Simulation summary

According to ωB97X-D3(BJ), gaseous SnCl3(OMe)⁺ (doublet, cation of: trichloro(methoxo)tin) has a maximum Cl–Sn–O valence angle of 100 °.